Calculated properties

At the r²SCAN with a full core hole level, an O atom (neighbours In at 2.19 Å (which has 6 O), In at 2.20 Å (5 O), In at 2.25 Å (6 O)) in amorphous In-Ga-Zn oxide (In:Ga:Zn = 10:1:1) (defect-free, quenched sample 4, 1 eV broadening, energy scale calibrated to ZnO's measured peak) (remark: not checked against measurements; a learned potential made the glass) shows a peak cross-section of the O K-edge absorption (1st of 2 peaks) of 1.34 Mb and a peak cross-section of the O K-edge absorption (2nd of 2 peaks) of 0.62 Mb.